Computed values

Crystal & Symmetry & Theory & Modulus of elasticity in shear [GPa] & Elastic modulus [GPa] \\
\hline
In₂SbSe & I4₁/amd, No. 141 & r2SCAN+rVV10 & 32 & 82 \\
Ta₁₆GeC₈As₇ & P-6m2, No. 187 & r2SCAN & 139 & 347 \\